First-principles data

Calculations on rocksalt strontium monoxide with rigid-ion Morse (force field) yield a bulk modulus K of 76 GPa. In experiments on SrO (Fm-3m), the bulk modulus is 88 GPa (rocksalt, adiabatic).
Calculations on BaH2In2Sn2Sr [No. 6] (superlattice, 1/1 stacking) with SevenNet-l3i5 (machine-learned potential) yield a bulk modulus K of 32 GPa.